DFT results

When SiH₂I₂ on the silanol-free α-quartz SiO₂(0001) surface terminated by Si–O–Si bridges (associative (non-dissociative) adsorption at 0.70 nm⁻²) is calculated with rev-vdW-DF2//r2SCAN+rVV10 (remark: not checked against measurements), the adsorption energy (negative if bound) is -0.29 eV.
We ran RPBE-D3//r2SCAN+rVV10 on SiCl₄ on amorphous Si₃N₄ with fluorine at 4.3 per nm² and NH at 4.3 per nm² (associative (non-dissociative) adsorption at 0.86 nm⁻²) (remark: not checked against measurements; one small patch, and a learned potential made the glass; the surface is metastable, as it has a lower form) and found that its adsorption energy (negative if bound) is -0.45 eV.
When Cl₂ adsorbate on a hydroxylated α-Al₂O₃(0001) surface with a bridging OH coverage of 15.3 per nm² (associative (non-dissociative) adsorption at 0.73 nm⁻²) is calculated with RPBE-D3//r2SCAN+rVV10 (remark: not checked against measurements), the adsorption energy (negative if bound) is -0.60 eV.
We ran r2SCAN+rVV10 on MeOH adsorbed on bare β-Mo2N(001) (associative (non-dissociative) adsorption at 0.69 nm⁻²) (remark: this method missed its lab check; the surface is metastable, as it has a lower form) and found that its adsorption energy (negative if bound) is -1.06 eV.
We ran r2SCAN+rVV10//rev-vdW-DF2 on c-CH₂CH₂CH₂CH₂CH₂CH₂/Rh(211) (remark: the same calculation in rev-vdW-DF2 missed its lab check; the slab's lower magnetic state isn't used) and found that its adsorption energy (negative if bound) is -0.99 eV and its formation energy (against CH4(g) and H2(g)) is 3.36 eV.
When SiH4 adsorbed on bare TiN(100) (coverage 0.86 per nm², intact) is calculated with rev-vdW-DF2 (remark: the same calculation in r2SCAN+rVV10 missed its lab check), the adsorption energy (negative if bound) is -0.59 eV.
We ran RPBE-D3//r2SCAN+rVV10 on SiH₂ on an unpassivated Si(100) wafer surface, p(2×2) with buckled dimers (associative (non-dissociative) adsorption at 0.85 nm⁻²) (remark: the same calculation in r2SCAN+rVV10 missed its lab check) and found that its adsorption energy (negative if bound) is -3.19 eV.
When RuO4 adsorbed on Ru(10-15) is calculated with optB88-vdW//rev-vdW-DF2 (remark: the same calculation in rev-vdW-DF2 missed its lab check), the adsorption energy (negative if bound) is -6.55 eV and the formation energy (against Ru(s), H2O(g) and H2(g)) is -0.46 eV.
We ran RPBE//rev-vdW-DF2 on SiI₃OH on Si-terminated tetragonal WSi₂(112) (remark: the same calculation in rev-vdW-DF2 missed its lab check) and found that its adsorption energy (negative if bound) is 0.14 eV and its formation energy (against H2O(g), SiH4(g), HI(g) and H2(g)) is -2.28 eV.
We ran rev-vdW-DF2 on Al(CH₃)₂F* on Al/Rh-terminated RhAl(110) (remark: this method missed its lab check) and found that its adsorption energy (negative if bound) is -1.71 eV and its formation energy (against Al(s), CH4(g), HF(g) and H2(g)) is -1.81 eV.
When cyclo-CH₂CH₂CH₂CHCH adsorbed on the Si/Ti-terminated Ti₅Si₃(0001) surface is calculated with rev-vdW-DF2 (remark: this method missed its lab check; the program warned about an electronic state), the adsorption energy (negative if bound) is -1.99 eV and the formation energy (against CH4(g) and H2(g)) is 2.82 eV.
We ran optB88-vdW//rev-vdW-DF2 on BH3 adsorbed on Mo(110) precovered with 23.2 B per nm² (1.12 nm² cell) (remark: the same calculation in rev-vdW-DF2 missed its lab check on clean surfaces) and found that its adsorption energy (negative if bound) is -1.90 eV and its change in adsorption energy from the clean surface (positive if weaker) is 0.91 eV.
When SiMe3(NMe2) adsorbed on bare monoclinic HfO2(-111) (associative (non-dissociative) adsorption at 0.76 nm⁻²) is calculated with rev-vdW-DF2//r2SCAN+rVV10 (remark: not checked against measurements), the adsorption energy (negative if bound) is -1.16 eV.
We ran r2SCAN+rVV10 on EtSH adsorbed on chlorinated rutile TiO2(110), with 2.6 terminal Cl and 2.6 bridging Cl per nm² (associative (non-dissociative) adsorption at 0.87 nm⁻²) (remark: not checked against measurements; depends on the slab's thickness) and found that its adsorption energy (negative if bound) is -1.29 eV.